- FePdCl6 [C2/c, No. 15]: HSE maximum absolute local magnetic moment on Fe (atomic-sphere integration) 4.08 μB, maximum absolute local magnetic moment on Pd (atomic-sphere integration) 0.55 μB, maximum absolute local magnetic moment on Cl (atomic-sphere integration) 0.26 μB
- Zn(O2)F2 [P2/c, No. 13]: HSE maximum absolute local magnetic moment on O (atomic-sphere integration) 0.56 μB
- BaBe2CoF8 [C2/m, No. 12]: HSE maximum absolute local magnetic moment on Co (atomic-sphere integration) 2.64 μB
- FeSnF4 [P-1, No. 2]: HSE maximum absolute local magnetic moment on Fe (atomic-sphere integration) 3.46 μB
- Rb3LiZn2F9 [P-3m1, No. 164]: HSE maximum absolute local magnetic moment on Zn (atomic-sphere integration) 0.13 μB, maximum absolute local magnetic moment on F (atomic-sphere integration) 0.10 μB
- Ca2CuO2I2 [I4/mmm, No. 139]: HSE maximum absolute local magnetic moment on Cu (atomic-sphere integration) 0.68 μB
- Rb3NI [P-1, No. 2]: HSE maximum absolute local magnetic moment on N (atomic-sphere integration) 0.19 μB
- AgMn3(CO3)4 [R32, No. 155]: HSE maximum absolute local magnetic moment on Mn (atomic-sphere integration) 4.04 μB
- Ba3O2(AsO4) [Cmc21, No. 36]: HSE maximum absolute local magnetic moment on O (atomic-sphere integration) 0.53 μB
- Mg2TcN3 [P-1]: HSE maximum absolute local magnetic moment on Tc (atomic-sphere integration) 0.59 μB
- TiGeMoO6 [P-31c, No. 163]: HSE maximum absolute local magnetic moment on Mo (atomic-sphere integration) 1.15 μB
- RbNa2BeF6 [C2/c, No. 15]: HSE maximum absolute local magnetic moment on F (atomic-sphere integration) 0.48 μB
- Sc2AlMoO6 [R3]: HSE maximum absolute local magnetic moment on Mo (atomic-sphere integration) 1.65 μB
- ZnPdRh2O6 [Cmmm, No. 65]: HSE maximum absolute local magnetic moment on Rh (atomic-sphere integration) 0.45 μB, maximum absolute local magnetic moment on Pd (atomic-sphere integration) 0.18 μB
- Mn2TiV3(PO4)6 [P1]: HSE maximum absolute local magnetic moment on Mn (atomic-sphere integration) 4.36 μB, maximum absolute local magnetic moment on V (atomic-sphere integration) 1.52 μB
- Pb4CrSb3O13 [R3m]: HSE maximum absolute local magnetic moment on Cr (atomic-sphere integration) 2.49 μB
- Ni4TiGeO8 [F-43m, No. 216]: HSE maximum absolute local magnetic moment on Ni (atomic-sphere integration) 1.71 μB
- Fr2RbPbF6 [Fm-3m, No. 225]: HSE maximum absolute local magnetic moment on Pb (atomic-sphere integration) 0.19 μB, maximum absolute local magnetic moment on F (atomic-sphere integration) 0.10 μB
- Sr2ZrWO6 [P-1]: HSE maximum absolute local magnetic moment on W (atomic-sphere integration) 0.84 μB
- Ag3F5 [C2/m, No. 12]: HSE maximum absolute local magnetic moment on Ag (atomic-sphere integration) 0.59 μB, maximum absolute local magnetic moment on F (atomic-sphere integration) 0.14 μB
- C9H12Br2CuN4O3 [P-1, No. 2]: HSE maximum absolute local magnetic moment on Cu (atomic-sphere integration) 0.72 μB
- Ag2MnI4 [P-42m, No. 111]: HSE maximum absolute local magnetic moment on Mn (atomic-sphere integration) 4.53 μB
- Cr2O3 [R-3c, No. 167]: HSE maximum absolute local magnetic moment on Cr (atomic-sphere integration) 2.43 μB [lab value: ordered moment = 2.8 μB (corundum, for Cr, neutron diffraction)]
- CsAgF3 [I4/mmm, No. 139]: HSE maximum absolute local magnetic moment on Ag (atomic-sphere integration) 0.59 μB, maximum absolute local magnetic moment on F (atomic-sphere integration) 0.11 μB
- MnHCO3 [P21/c, No. 14]: HSE maximum absolute local magnetic moment on Mn (atomic-sphere integration) 4.23 μB
- CaLa3Fe4O12 [Pm, No. 6]: HSE maximum absolute local magnetic moment on Fe (atomic-sphere integration) 3.86 μB
- Na4Sc3MoO8 [R-3m, No. 166]: HSE maximum absolute local magnetic moment on Mo (atomic-sphere integration) 1.72 μB
- Ni4As3SeS4 [R3, No. 146]: HSE maximum absolute local magnetic moment on Ni (atomic-sphere integration) 1.26 μB, maximum absolute local magnetic moment on As (atomic-sphere integration) 0.13 μB
- Cu6FeO8 [Fm-3m, No. 225]: HSE maximum absolute local magnetic moment on Fe (atomic-sphere integration) 4.14 μB, maximum absolute local magnetic moment on Cu (atomic-sphere integration) 0.69 μB, maximum absolute local magnetic moment on O (atomic-sphere integration) 0.15 μB
- GaVO3 [P21/m]: HSE maximum absolute local magnetic moment on V (atomic-sphere integration) 1.56 μB
- CaU2O6 [Immm, No. 71]: HSE maximum absolute local magnetic moment on U (atomic-sphere integration) 0.88 μB
- BiFeSbO6 [P312, No. 149]: HSE maximum absolute local magnetic moment on Fe (atomic-sphere integration) 3.96 μB